{"formula": "SiO2(101) (α-cristobalite, 4.9 single silanols/nm²)", "case": "band of the torsion of OH bonded to Si (one mode per cell) at the reacting site before the step O-MoCl4* + N2H4 → O-MoCl3(NHNH2)* + HCl (earlier: MoCl5 binds at O-H and loses Cl as HCl), 1.6 nm² supercell", "xc": "r2SCAN+rVV10", "remark": "not checked against measurements", "integrated IR absorption intensity per cell, polarised along the surface normal [km/mol]": 5.5}